Simulation summary

Formula; Space group; System; Theory; Remark; Result
Cs1 H6 In1 Li1 Rb1; P3m1; (0001) biaxial strain, ε = +0.8%; r²SCAN; -; "elastic strain energy 0.313 meV per atom; average of the two in-plane principal stresses (tension taken as positive) 0.359 GPa"
Pb2 S1 Sn1 Te2; P3m1; (0001) biaxial strain, ε = +1.6%; PET-OMat-S (machine-learned potential); -; "elastic strain energy 2.384 meV per atom; average of the two in-plane principal stresses (tension taken as positive) 0.741 GPa"
Ga6AlAsSb6; Imm2; +1% uniaxial strain along [100], other dimensions held; r²SCAN; -; "elastic strain energy 0.950 meV per atom; uniaxial stress (+ tensile, − compressive) 1.077 GPa"
Cd1 Mg1 S1 Se1; Pmm2; (001) biaxial strain, ε = -1.5%; PET-OMAD-S (machine-learned potential); -; "elastic strain energy 3.849 meV per atom; average of the two in-plane principal stresses (tension taken as positive) -2.105 GPa"
Hf-Rh-Ni-Cu compound HfRhNiCu; Pmmm; (001) biaxial strain, ε = +1.6%; HSE; doubtful; elastic strain energy 6.154 meV per atom
RbRaF6; Pm-3; +2% uniaxial strain along [001], other dimensions held; PET-MAD-S 1.6 (machine-learned potential); -; "elastic strain energy 0.681 meV per atom; uniaxial stress (+ tensile, − compressive) 0.743 GPa"
Au2 Cs1 Rb1 Se4 Te2; C2; +1% axial strain along [100] at fixed cross-section; GGA-PBEsol; -; "elastic strain energy 0.380 meV per atom; uniaxial stress (+ tensile, − compressive) 0.383 GPa"
Sr2PtH4; I4/mmm; -2% biaxial strain in the (001) plane; vdW-DF3-opt1; -; "elastic strain energy 3.952 meV per atom; average of the two in-plane principal stresses (tension taken as positive) -2.163 GPa"
Li1 O4 P1 Zn1; I-4; under uniaxial strain of +0.5% in the [100] direction; GGA-PBEsol; -; "elastic strain energy 0.052 meV per atom; uniaxial stress (+ tensile, − compressive) 0.285 GPa"
Mo2GaC MAX phase; P63/mmc; -1% biaxial strain in the (0001) plane; MACE-MPA-0 (machine-learned potential); -; "elastic strain energy 2.152 meV per atom; average of the two in-plane principal stresses (tension taken as positive) -2.627 GPa"
Li-Ta-Ir-Al compound LiTaIrAl; F-43m; (001) biaxial strain, ε = +1.5%; r2SCAN+D3(BJ); -; "elastic strain energy 5.665 meV per atom; average of the two in-plane principal stresses (tension taken as positive) 4.232 GPa"
Ag1 Cu1 S6 Sc2 Sn2; Cm; under uniaxial strain of -1% in the [100] direction; PET-OMAD-S (machine-learned potential); -; "elastic strain energy 0.292 meV per atom; uniaxial stress (+ tensile, − compressive) -0.455 GPa"
15R-SiC; R3m; under uniaxial strain of +0.8% in the [11-20] direction; GGA-PBEsol; -; "elastic strain energy 0.945 meV per atom; uniaxial stress (+ tensile, − compressive) 3.642 GPa"
GeSi7; P3m1; -0.5% biaxial strain in the (10-10) plane; OFR2; -; "elastic strain energy 0.794 meV per atom; average of the two in-plane principal stresses (tension taken as positive) -1.091 GPa"
rutile MgF2; P42/mnm; shear strain of +4.5% between the [001] and [110] directions; PET-MAD-S 1.6 (machine-learned potential); -; "elastic strain energy 4.040 meV per atom; shear stress component 2.635 GPa"
Ge2 Si1 Sn1; Pmm2; under uniaxial strain of -2.4% in the [100] direction; DFT-LDA; -; "elastic strain energy 4.643 meV per atom; uniaxial stress (+ tensile, − compressive) -2.677 GPa"